Simulation summary

Q: What does DFT-r2SCAN give for V(Se)^× in Y5SiSe4 [I4/m, tetragonal] (30-atom supercell, referenced to the pure elements)?
A: The formation energy E_f is 4.52 eV.

Task: estimate the DFT-HSE06 result for the (110) surface plane of strontium palladium nickel arsenide Sr2PdNiAs4 [Amm2, orthorhombic] (d_slab = 7.8 Å).
Answer: calculated energy gap 0.00 eV

Q: What does DFT-HSE06 give for the (100) surface plane of RuRh8 intermetallic [I4/mmm, tetragonal] (d_slab = 8.0 Å)?
A: The work function is 4.25 eV.

Q: What does DFT-r2SCAN give for the (101) surface plane of indium bismuthide (InBi) [P4/nmm, tetragonal] (d_slab = 10.4 Å)?
A: The work function is 4.04 eV.

Q: What does MS-PBEl give for O(i)^× in vanadium tantalum oxide VTaO4 [P2/c, monoclinic] (calculated in a cell of 24 atoms)?
A: The total spin moment per cell is 6 Bohr magnetons and the highest spin magnetic moment among all atomic sites is 1.766 Bohr magnetons.

Q: What does DFT-PBEsol give for Sb(Sn) in Ba2ZnSn intermetallic [P2_1/m, monoclinic] (1 of 8 replaced)?
A: The substitution energy E_sub is -0.74 eV.

Task: estimate the DFT-HSE06 result for Eu2Ca4Sn5Pb3 [C2] (remark: doubtful: it includes the strain energy of another functional's geometry).
Answer: formation enthalpy -0.51 eV atom⁻¹

Task: estimate the PET-OMat-S (machine-learned potential) result for La6InSn2 intermetallic [P-62m, hexagonal].
Answer: modulus of rigidity (Hill average) 11.72 GPa, Young's modulus (Voigt–Reuss–Hill average) 31.84 GPa, C11 55.03 GPa, C12 33.46 GPa, C13 33.50 GPa and C33 37.50 GPa

Q: What does MACE-MPA-0 (machine-learned potential) give for NbTa8 intermetallic [I4/mmm, tetragonal]?
A: The formation enthalpy is 0.00 eV atom⁻¹.

Task: estimate the DFT-HSE06 result for V(Y)^× (12-fold site) in Y3Ru3Ga8 intermetallic [C2/m, monoclinic] (28-atom supercell, referenced to the pure elements) (remark: doubtful: it includes the strain energy of another functional's geometry).
Answer: formation energy E_f 4.60 eV

Task: estimate the PBEsol+D3 result for the (001) surface plane of potassium magnesium hydride K2MgH4 [I4/mmm, tetragonal] (d_slab = 13.4 Å).
Answer: E_vac − E_CBM 0.69 eV

Q: What does r2SCAN+D3(BJ)-ATM give for the (010) surface plane of Ag2CdSiSSe3 [Cm, monoclinic] (d_slab = 4.1 Å)?
A: The specific surface energy is 0.48 J/m².

Task: estimate the DFT-HSE06 result for V(Si)^× (next to 2 Ge and 2 Si) in ordered Si0.5Ge0.5 [P2_1/m, monoclinic] (germanium-rich, 48 atoms/cell) (remark: doubtful: it includes the strain energy of another functional's geometry).
Answer: formation energy E_f 3.21 eV

Task: estimate the DFT-HSE06 result for V(Ti)^× in Ti2Ta5 intermetallic [I4/mmm, tetragonal] (tantalum-rich, 35 atoms/cell) (remark: doubtful: it includes the strain energy of another functional's geometry).
Answer: formation energy E_f 0.46 eV

Task: estimate the DFT-HSE06 result for the (110) surface plane of Ti3Au5 intermetallic [P4/mmm, tetragonal] (d_slab = 7.2 Å).
Answer: net magnetization 0.58 μB per atom

Task: estimate the DFT-HSE06 result for the (100) surface plane of YAuBi2 intermetallic [P4/nmm, tetragonal] (d_slab = 9.2 Å) (remark: doubtful: it includes the strain energy of another functional's geometry).
Answer: specific surface energy 0.67 J/m²

Q: What does rMGGAC give for NaBeP [P4/nmm]?
A: The harmonic mean of the directional hole effective masses is 0.429 m₀.

Q: What does WC give for the (0001) surface of Pd2Sn3 [P63/mmc] (6.5 Å film) (remark: doubtful: it includes the strain energy of another functional's geometry)?
A: The specific surface energy is 0.88 J/m².

Q: What does DFT (LDA) give for the (11-20) surface plane of ordered Ga0.25Al0.75As0.75Sb0.25 [P3m1, trigonal] (d_slab = 4.1 Å)?
A: The ionization energy is 5.58 eV.

Q: What does BEEF-vdW give for Se substituting for B (9-fold site) in Ta3B4 [Immm] (1 in 20)?
A: The density of states within about 0.4 eV of the Fermi energy is 0.317 states/eV per atom.

Task: estimate the DFT-r2SCAN result for ZrTi2C3 [I4/mmm].
Answer: density of states within about 0.4 eV of the Fermi energy 0.139 states/eV per atom

Q: What does DFT-PBEsol give for the (110) surface plane of Zr2AsN [P4/mmm, tetragonal] (d_slab = 10.1 Å)?
A: The density of states within about 0.2 eV of the Fermi energy is 0.467 states/eV per atom.

Task: estimate the DFT (LDA) result for the (010) surface of AgGa2Al3 [C2/m] (8.7 Å film) (remark: doubtful).
Answer: density of states within about 0.2 eV of the Fermi energy 0.344 states/eV per atom

Experiment gives bulk Rb2Te (phase not stated) a band gap of 3.3 eV.
Task: estimate the optB88-vdW result for the (010) surface plane of alpha-rubidium telluride (d_slab = 11.0 Å).
Answer: calculated energy gap 1.35 eV

Q: What does DFT-PBEsol give for Ni(i)^× in Y3NiAl3 intermetallic [P-1, triclinic] (28-atom supercell, referenced to the pure elements) (remark: doubtful: it relaxed to a cell whose proportions differ from the given one's by over 8%)?
A: The formation energy E_f is -0.22 eV.

Task: estimate the DFT-PBEsol result for V(C)^× (site 5 of 6) in tantalum niobium titanium carbide Ta3Nb2TiC6 [P1, triclinic] (24-atom supercell, referenced to the pure elements) (remark: doubtful: it relaxed to a cell whose proportions differ from the given one's by over 8%).
Answer: formation energy E_f 0.64 eV

In experiments on undoped InGaZnO4 (R-3m), the band gap is 3.5 eV (single crystal).
Q: What does r2SCAN+rVV10 give for Co(In) in IGZO (InGaZnO4) [R3m, rhombohedral] (1 of 4 replaced)?
A: The calculated largest energy gap near the Fermi level is 1.632 eV and the calculated energy separation between the highest filled and lowest empty states is 1.632 eV.

Task: estimate the DFT-r2SCAN result for the (110) surface plane of BiAsSe [Pnma, orthorhombic] (d_slab = 5.2 Å).
Answer: calculated energy gap 1.21 eV

Q: What does B3LYP give for P(O) (next to 3 Mg and 1 Ti) in inverse spinel magnesium orthotitanate [Imma, orthorhombic] (1 of 16 replaced) (remark: doubtful: the k-mesh, or the interpolation on it, may be too coarse)?
A: The calculated energy separation between the highest filled and lowest empty states is 0.000 eV.

Q: What does DFT-HSE06 give for Ba3Zn2Sn4 intermetallic [C2/m, monoclinic]?
A: The density of states within about 0.4 eV of the Fermi energy is 0.225 states/eV per atom.

Q: What does DFT-PBEsol give for In(Cd) (site 2 of 2) in ordered Cd0.75Zn0.25S [P-4m2, tetragonal] (1 of 12 replaced)?
A: The substitution energy E_sub is 0.86 eV.

Q: What does r2SCAN+SOC give for V(Bi)^× in indium bismuth telluride In3BiTe4 [I4/mmm, tetragonal] (32-atom supercell, referenced to the pure elements) (remark: doubtful: it includes the strain energy of another functional's geometry)?
A: The formation energy E_f is -0.06 eV.